Within r2SCAN, CrMn$_3$B$_2$ (#42) is found to have a theoretical density of 7.23 g/cm^3, an energy above the lowest-energy combination of other phases of 75 meV/atom, a cohesive energy (E$_{coh}$) of 4.50 eV/atom and a density of states at the Fermi energy of 0.54 per eV per atom.
Within r2SCAN, NaCuFe$_2$S$_4$ (#121) is found to have a theoretical density of 3.38 g/cm^3, an energy above the lowest-energy combination of other phases of 52 meV/atom and a cohesive energy (E$_{coh}$) of 3.94 eV/atom.
HoRuGe (#62) was studied in PBE, where its theoretical density equals 10.03 g/cm^3, its energy above the lowest-energy combination of other phases equals -25 meV/atom and its density of states at the Fermi energy equals 0.80 per eV per atom.
Within r2SCAN, K$_2$P$_3$ (#69) is found to have a theoretical density of 1.98 g/cm^3, an energy above the lowest-energy combination of other phases of -37 meV/atom and a cohesive energy (E$_{coh}$) of 2.95 eV/atom.
Within r2SCAN, HfOsBe (#62) is found to have a theoretical density of 14.70 g/cm^3, a cohesive energy (E$_{coh}$) of 6.58 eV/atom and a density of states at the Fermi energy of 0.37 per eV per atom.
Within r2SCAN, CsCuS2 (Cmcm) (no spin) is found to have a theoretical density of 3.27 g/cm^3 and a cohesive energy (E$_{coh}$) of 3.32 eV/atom.
CaLaMn$_2$Ge$_2$ (#99) was studied in PBE, where its theoretical density equals 5.54 g/cm^3, its energy above the lowest-energy combination of other phases equals 73 meV/atom, its cohesive energy (E$_{coh}$) equals 4.00 eV/atom and its density of states at the Fermi energy equals 0.75 per eV per atom.
NdThOs3Si3 (P4/nmm) was studied in r2SCAN, where its theoretical density equals 11.49 g/cm^3, its energy above the lowest-energy combination of other phases equals 1 meV/atom and its density of states at the Fermi energy equals 0.53 per eV per atom.